First-principles data

crystal, method, remark, highest zone-center phonon [cm-1]
orthorhombic LiO2, DFT-r2SCAN, without LO-TO splitting, 1247